Q: What does MS0 give for a Ge substitutional on Sb (GeSb) (site 1 of 3) in In7AlAs5Sb3 [#6] (1 in 6)?
A: The calculated energy of the lowest unoccupied state relative to the highest occupied state is 0.000 eV.

Task: estimate the PBEsol result for a neutral La vacancy defect (VLa) (next to 3 Pd and 4 Pt) in La4PtPd3 [#25] (32-atom cell, from the pure elements) (remark: doubtful).
Answer: formation energy E_f 3.0 eV